Calculated properties

| Compound | Symmetry | System | Functional | Remark | Result |
|---|---|---|---|---|---|
| Ni2PtCo | I-4m2 | - | r2SCAN meta-GGA | - | lattice constant a 3.635 Å; lattice constant c 7.241 Å; density 12.89 g/cm³; mean distance to the nearest neighbour 2.565 Å; shortest distance between two atoms 2.565 Å |
| HfSeTe | Pm | sheet, 1 layer | r2SCAN+D3(BJ) | - | ionization potential 4.94 eV |
| zirconium titanate | P4/nbm | - | r2SCAN meta-GGA | - | volume 10.6 Å³ per atom |
| Al2BP2As(100) | I-4m2 | 7.3 Å thick film | PET-MAD-S 1.6+D3(BJ) (machine-learned potential) | - | surface energy 1.03 J/m² |
| BiTeSe4 | P2/m | - | mTASK | - | computed band gap 0.00 eV |
| AlInCd3O6 | R3m | V_{O} (q = 0) defect (site 6 of 6), 33-atom supercell | r2SCAN0 | - | computed widest gap near the Fermi level 2.025 eV; computed gap between filled and empty levels 2.025 eV |
| TaNb3C2 | Pmn21 | (100) surface, 6.1 Å film | r2SCAN meta-GGA | - | computed band gap 0.00 eV |
| Zr4AsSeS4 | Cm | - | DFT-LDA | doubtful: it includes the strain energy of another functional's geometry | formation energy -1.61 eV per atom |
| Al6Y | P4/nbm | - | vdW-DF-C09 | - | density of states within about 0.4 eV of the Fermi level 0.289 states/eV per atom |
| Ta2WB2 | P4/mbm | (100) surface, 12.1 Å film | r2SCAN meta-GGA | - | computed band gap 0.00 eV |
| trirutile nickel tantalate | - | - | DFT (PBEsol) | - | net magnetic moment 0.22 μB per atom |
| Rh3La2Ge(10-10) | P63/mmc | 4.9 Å thick film | HISS | doubtful: it includes the strain energy of another functional's geometry | surface energy 1.28 J/m² |